LAK with a full core hole on r²SCAN geometries gives an O atom (of a hydroxyl; neighbours Ga at 1.91 Å (which has 5 O), In at 2.16 Å (6 O); H at 0.979 Å; 0.98 Å from the defect) at interstitial H (charge +1; as a hydroxyl; nearest metals Ga at 2.4 Å, Ga at 2.7 Å, In at 2.7 Å, Zn at 2.8 Å and Ga at 2.9 Å) in amorphous In-Ga-Zn oxide (In:Ga:Zn = 2:3:1) (1 eV broadening, energy scale calibrated to ZnO's measured peak) (remark: not checked against measurements; a learned potential made the glass) an oxygen K-edge photoabsorption cross section at peak 1 of 3 of 1.33 Mb, a cross section at the 2nd of 3 maxima in the O K-edge NEXAFS of 1.00 Mb and a maximum cross-section of the 3rd of 3 peaks in the O K-edge absorption spectrum of 0.48 Mb. r²SCAN with half a core hole predicts that an O atom (neighbours Ga at 1.84 Å (which has 4 O), Ga at 1.87 Å (4 O), Ga at 1.88 Å (4 O); 2.55 Å from the defect) at an O vacancy (charge 0; the missing O was bonded to 3 Ga; nearest metals Ga at 1.4 Å, Ga at 1.7 Å, Ga at 2.4 Å, Ga at 3.5 Å and In at 3.6 Å) in amorphous In-Ga-Zn oxide (In:Ga:Zn = 1:4:1) (1 eV broadening, energy scale calibrated to ZnO's measured peak) (remark: not checked against measurements; a learned potential made the glass) has an oxygen K-shell absorption cross-section σ at the spectrum's only peak of 1.32 Mb. LAK with a full core hole on r²SCAN geometries predicts that an O atom (neighbours Ga at 1.87 Å (which has 4 O), Ga at 1.88 Å (4 O), Ga at 1.90 Å (4 O)) in non-crystalline In-Ga oxide of metal composition In:Ga = 1:5 (defect-free, quenched sample 3, rearranged to a lower form, 1 eV broadening, energy scale calibrated to ZnO's measured peak) (remark: not checked against measurements; a learned potential made the glass) has an oxygen K-edge photoabsorption cross section at peak 1 of 3 of 1.13 Mb, a cross section at the 2nd of 3 maxima in the O K-edge NEXAFS of 1.12 Mb and a maximum cross-section of the 3rd of 3 peaks in the O K-edge absorption spectrum of 1.01 Mb. r²SCAN with half a core hole predicts that an O atom (neighbours In at 2.10 Å (which has 6 O), In at 2.18 Å (6 O), In at 2.19 Å (5 O), In at 2.64 Å (6 O)) in non-crystalline In–Ga–Zn oxide with [In]:[Ga]:[Zn] = 3:2:1 (defect-free, quenched sample 8, 1 eV broadening, energy scale calibrated to ZnO's measured peak) (remark: not checked against measurements; a learned potential made the glass) has an oxygen K-edge photoabsorption cross section at peak 1 of 2 of 1.13 Mb and a cross section at the 2nd of 2 maxima in the O K-edge NEXAFS of 0.89 Mb. LAK with a full core hole on r²SCAN geometries gives an O atom (of a hydroxyl; neighbours Zn at 2.03 Å (which has 4 O), Zn at 2.12 Å (4 O), Zn at 2.13 Å (4 O); H at 0.972 Å; 0.97 Å from the defect) at interstitial H (charge +1; as a hydroxyl; nearest metals Zn at 2.5 Å, Zn at 2.5 Å, Zn at 2.5 Å, Zn at 2.9 Å and Ga at 2.9 Å) in non-crystalline Ga-Zn oxide of metal composition Ga:Zn = 1:2 (1 eV broadening, energy scale calibrated to ZnO's measured peak) (remark: not checked against measurements; a learned potential made the glass) an oxygen K-edge photoabsorption cross section at peak 1 of 3 of 1.35 Mb, a cross section at the 2nd of 3 maxima in the O K-edge NEXAFS of 1.11 Mb and a maximum cross-section of the 3rd of 3 peaks in the O K-edge absorption spectrum of 0.44 Mb. r²SCAN with a full core hole gives an O atom (of a hydroxyl; neighbours Ga at 1.92 Å (which has 4 O), Ga at 2.17 Å (5 O), In at 2.37 Å (6 O); H at 0.994 Å; 0.99 Å from the defect) at interstitial H (charge +1; as a hydroxyl; nearest metals Ga at 2.2 Å, Ga at 2.5 Å, In at 2.7 Å, In at 2.8 Å and Ga at 2.8 Å) in non-crystalline In-Ga oxide of metal composition In:Ga = 2:1 (1 eV broadening, energy scale calibrated to ZnO's measured peak) (remark: not checked against measurements; a learned potential made the glass) an oxygen K-edge photoabsorption cross section at peak 1 of 2 of 1.31 Mb and a cross section at the 2nd of 2 maxima in the O K-edge NEXAFS of 1.39 Mb. r²SCAN with a full core hole gives an O atom (neighbours Ga at 1.86 Å (which has 3 O), Zn at 1.96 Å (4 O), Zn at 2.02 Å (5 O), Zn at 2.03 Å (5 O); 2.9 Å from the defect) at an O vacancy (charge 0; the missing O was bonded to 1 In, 1 Ga and 2 Zn; nearest metals Ga at 1.4 Å, Zn at 1.6 Å, Zn at 1.7 Å, In at 2.7 Å and Zn at 3.3 Å) in non-crystalline In–Ga–Zn oxide with [In]:[Ga]:[Zn] = 5:1:6 (1 eV broadening, energy scale calibrated to ZnO's measured peak) (remark: not checked against measurements; a learned potential made the glass) an oxygen K-shell absorption cross-section σ at the spectrum's only peak of 1.22 Mb. r²SCAN with half a core hole gives an O atom (neighbours Ga at 1.90 Å (which has 4 O), Ga at 2.02 Å (5 O), Zn at 2.06 Å (4 O), Zn at 2.12 Å (4 O); 3.36 Å from the defect) at an O vacancy (charge +2; the missing O was bonded to 1 Ga and 2 Zn; nearest metals Zn at 1.8 Å, Zn at 1.8 Å, Ga at 2.9 Å, Zn at 3.1 Å and Zn at 3.5 Å) in amorphous Ga-Zn oxide (Ga:Zn = 1:5) (1 eV broadening, energy scale calibrated to ZnO's measured peak) (remark: not checked against measurements; a learned potential made the glass) an oxygen K-edge photoabsorption cross section at peak 1 of 3 of 1.15 Mb, a cross section at the 2nd of 3 maxima in the O K-edge NEXAFS of 0.94 Mb and a maximum cross-section of the 3rd of 3 peaks in the O K-edge absorption spectrum of 0.98 Mb. r²SCAN with a full core hole gives an O atom (of a hydroxyl; neighbours Zn at 2.03 Å (which has 4 O), Zn at 2.07 Å (4 O), In at 2.33 Å (6 O); H at 0.965 Å; 0.97 Å from the defect) at interstitial H (charge +1; as a hydroxyl; nearest metals Zn at 2.6 Å, Zn at 2.6 Å, Zn at 2.7 Å, In at 2.9 Å and Ga at 3.1 Å) in amorphous phase of InGaZnO4 (270 K/ps quench) (1 eV broadening, energy scale calibrated to ZnO's measured peak) (remark: not checked against measurements; a learned potential made the glass) an oxygen K-edge photoabsorption cross section at peak 1 of 3 of 1.23 Mb, a cross section at the 2nd of 3 maxima in the O K-edge NEXAFS of 0.61 Mb and a maximum cross-section of the 3rd of 3 peaks in the O K-edge absorption spectrum of 0.52 Mb. r²SCAN with a full core hole predicts that an O atom (neighbours Zn at 1.91 Å (which has 3 O), In at 2.11 Å (6 O), Zn at 2.13 Å (4 O), Zn at 2.18 Å (4 O); 2.73 Å from the defect) at an O vacancy (charge +2; the missing O was bonded to 4 Zn; nearest metals Zn at 1.5 Å, Zn at 1.9 Å, Zn at 2.8 Å, Zn at 2.9 Å and Zn at 3.0 Å) in non-crystalline In-Zn oxide of metal composition In:Zn = 1:3 (1 eV broadening, energy scale calibrated to ZnO's measured peak) (remark: not checked against measurements; a learned potential made the glass; includes a lasting rearrangement of the glass) has an oxygen K-edge photoabsorption cross section at peak 1 of 2 of 1.11 Mb and a cross section at the 2nd of 2 maxima in the O K-edge NEXAFS of 0.39 Mb. LAK with a full core hole on r²SCAN geometries gives an O atom (of a hydroxyl; neighbours Zn at 1.91 Å (which has 4 O), Zn at 2.01 Å (4 O), Zn at 2.09 Å (5 O); H at 0.993 Å; 0.99 Å from the defect) at interstitial H (charge +1; as a hydroxyl; nearest metals Ga at 2.3 Å, Zn at 2.4 Å, Zn at 2.4 Å, Ga at 2.7 Å and Zn at 2.7 Å) in non-crystalline In–Ga–Zn oxide with [In]:[Ga]:[Zn] = 1:3:2 (1 eV broadening, energy scale calibrated to ZnO's measured peak) (remark: not checked against measurements; a learned potential made the glass) an oxygen K-edge photoabsorption cross section at peak 1 of 2 of 1.26 Mb and a cross section at the 2nd of 2 maxima in the O K-edge NEXAFS of 0.34 Mb. r²SCAN with a full core hole gives an O atom (of a hydroxyl; neighbours Ga at 1.92 Å (which has 5 O), Ga at 1.95 Å (4 O); H at 0.989 Å; 0.99 Å from the defect) at interstitial H (charge +1; as a hydroxyl; nearest metals Ga at 2.4 Å, Ga at 2.4 Å, Ga at 2.4 Å, Ga at 2.5 Å and Ga at 2.9 Å) in amorphous Ga-Zn oxide (Ga:Zn = 5:1) (1 eV broadening, energy scale calibrated to ZnO's measured peak) (remark: not checked against measurements; a learned potential made the glass) an oxygen K-shell absorption cross-section σ at the spectrum's only peak of 1.64 Mb.